Compound; Space group; Case; Method; Remark; Result; observed
MnCoPtNi; Pmmm; -; DFT-PBEsol; doubtful; "electronic density of states near the Fermi level (within about 0.2 eV) 1.265 states/eV per atom; spin polarization near the Fermi level 16.42 %"; -
YCoS₃; Pm3̄m; -; DFT-r2SCAN; -; computed energy gap 0.00 eV; -
AlMoN2; P-3m1; -; rSCAN; -; "electronic density of states near the Fermi level (within about 0.2 eV) 0.275 states/eV per atom; Fermi velocity averaged over the Fermi surface 6.656 10⁵ m/s"; -
inverse spinel iron(II,III) oxide; -; biaxial ε∥ = +2.4%, (001) plane; DFT-PBE; not the ground state; "largest atomic spin magnetic moment 3.876 μB; strain-induced change in total energy 5.481 meV/atom; direction-averaged in-plane stress σip (positive for tension) 3.744 GPa"; unstrained Fe3O4 (Fd-3m): ordered moment = 4 μB (powder, for Fe, 298 K, A (tetrahedral) site, room temperature uncertain)
LiPbV₂F₉; C2/c; -; PBE+U; -; magnetization M 0.00 μ_B/atom; -
CuAlMo₂Se₈; P2; -; DFT-r2SCAN; -; V/N 20.5 Å³/atom; -
Zn2ScAl3O8; Cm; -; r2SCAN+rVV10; doubtful: it includes the strain energy of another functional's geometry; ΔHf -2.91 eV atom⁻¹; -
Pt₃S₂Se₄; C2/m; under uniaxial strain of -1.6% in the [010] direction; DFT (LDA); -; electronic density of states near the Fermi level (within about 0.2 eV) 0.157 states/eV per atom; -